ScAlN2 (P-4m2), under 8 GPa by r2SCANh -> theoretical E_g 3.17 eV
Sr2CaPbTe4 (P2/m), ε_[001] = +0.5%, uniaxial by RS-DDH -> theoretical E_g 2.90 eV
scandium aluminate (ScAlO3) (P21/m), +3% (100) biaxial strain, out-of-plane dimension fixed by SCAN0 -> theoretical E_g 7.41 eV
InGaAl2N4 (R-3m), -3% uniaxial strain along [0001], other dimensions held by HSE06 -> theoretical E_g 3.56 eV